Simulation summary

crystal	space group	functional	volume [Å³ per atom]
intermetallic HfPdZn2	F-43m	r²SCAN	15.8
orthorhombic NH4MnF3	-	r²SCAN+U	8.4
thallium ruthenium bromide Tl3RuBr6	P21/c	r²SCAN+rVV10	31.0
intermetallic Ti3CoIr2	Cmmm	r²SCAN	14.4
Ca2Pd4Bi3	Cmce	r²SCAN	22.6
intermetallic Zr2NbIn	P4/mmm	r²SCAN	21.1
CaEu2(BO3)2	C2/m	r²SCAN	12.4
cesium actinium protactinium sulfide Cs3Ac3PaS8	R-3m	r²SCAN+rVV10	35.8
TlZnPuS3	Cmcm	r²SCAN+rVV10	25.0
europium neptunium oxide EuNpO3	Pnma	r²SCAN	15.6
ordered Rh2As0.8P0.2	R-3m	r²SCAN	15.1
intermetallic La5NiSn2	Pbam	r²SCAN	31.8